Within DFT-PBE, As1 Ga1 In2 Sb2 (P3m1) is found to have an enthalpy of formation of -0.17 eV/atom.
Within SevenNet-l3i5 (machine-learned potential), Sn2GeSi3N8 (Pm) is found to have an enthalpy of formation of -0.42 eV/atom.
Within DFT (LDA), MgCdSeTe (Pmm2) is found to have an enthalpy of formation of -0.72 eV/atom.
Within PBE+D3(BJ), S1 Se1 Ti1 (P3m1) is found to have an enthalpy of formation of -1.27 eV/atom.
S4 Sn1 W1 (P6̄m2) was studied in r2SCAN+rVV10, where its enthalpy of formation equals -0.51 eV/atom.
Ti2InN (P63/mmc) was studied in LAK (remark: doubtful: it includes the strain energy of another functional's geometry), where its enthalpy of formation equals -1.07 eV/atom.
Mo1 S4 Ta1 (P6̄m2) was studied in rev-vdW-DF2, where its enthalpy of formation equals -1.10 eV/atom.
Cl1 P1 W1 (P6̄m2) was studied in PBE+D3(BJ), where its enthalpy of formation equals -0.01 eV/atom.
Within DFT-PBE, Si3N2P2 (Pm) is found to have an enthalpy of formation of -0.28 eV/atom.
Within DFT-PBE, Al1 As5 Ga6 P2 (Cm) is found to have an enthalpy of formation of -0.38 eV/atom.
I1 N1 Na1 Ti1 (R3m) was studied in DFT-PBE (remark: doubtful: it includes the strain energy of another functional's geometry), where its enthalpy of formation equals -0.71 eV/atom.
RbLaSn2O6 (I-42m) was studied in MACE-MPA-0 (machine-learned potential), where its enthalpy of formation equals -2.19 eV/atom.
Ta2CrMoP4 (P3m1) was studied in DFT (LDA) (remark: doubtful: it includes the strain energy of another functional's geometry), where its enthalpy of formation equals -0.81 eV/atom.
C2 Si1 Zr1 (P3m1) was studied in DFT-PBEsol, where its enthalpy of formation equals -0.03 eV/atom.
Within PET-OMat-S (machine-learned potential), C1 Cr1 N2 W2 (Amm2) is found to have an enthalpy of formation of -0.25 eV/atom.
CdSn5O6 (Cm) was studied in r2SCAN+rVV10, where its enthalpy of formation equals -1.43 eV/atom.
SrPbCl4 (P4/nmm) was studied in vdW-DF-C09, where its enthalpy of formation equals -2.04 eV/atom.
Al1 P1 S4 (I222) was studied in PET-MAD-S 1.6+D3(BJ) (machine-learned potential), where its enthalpy of formation equals -0.76 eV/atom.
C1 N2 Nb2 Ta1 (C2) was studied in PET-OMat-S (machine-learned potential), where its enthalpy of formation equals -0.91 eV/atom.
Within PET-MAD-S 1.6 (machine-learned potential), ordered GaP₀.₃₇₅As₀.₃₇₅Sb₀.₂₅ (Pm) is found to have an enthalpy of formation of -0.38 eV/atom.
Within PET-OMAD-S (machine-learned potential), Ag3 Hg3 Sn2 (Pmm2) is found to have an enthalpy of formation of 0.03 eV/atom.
Within DFT-r2SCAN, Ag4 Hf1 S2 Se2 (P4̄2₁m) (remark: doubtful: it includes the strain energy of another functional's geometry) is found to have an enthalpy of formation of -0.58 eV/atom.
Within DFT-PBE, Co1 Mn3 N1 (R3m) is found to have an enthalpy of formation of 0.23 eV/atom.
Within PBE+U, F9 K3 Ni2 (P6₃/mmc) is found to have an enthalpy of formation of -2.46 eV/atom.